First-principles data

According to r2SCAN+rVV10, HfO2(111) [P2_1/c] grown on KrF2(101) [I4/mmm] has a work of separation of 0.936 J m-2, a closest atomic contact across the interface of 1.94 Å and an interface dipole (ID) of -1.00 eV.
At the r2SCAN+rVV10 level, AlSb(110) [F-43m] grown on Ca4Sb2O(001) [I4/mmm] shows a work of separation of 0.413 J m-2, a closest atomic contact across the interface of 2.87 Å and an interface dipole (ID) of 1.05 eV.
According to r2SCAN+rVV10, Mo(110) [Im-3m] grown on TiSi2(001) [Fddd] has a work of separation of 4.67 J m-2, a closest atomic contact across the interface of 2.43 Å and a contact potential difference of 0.984 eV.
According to r2SCAN+rVV10, Ba3SnO(111) [Pm-3m] grown on Au(111) [Fm-3m] has a work of separation of 2.10 J m-2, a closest atomic contact across the interface of 2.90 Å and a contact potential difference of -2.68 eV.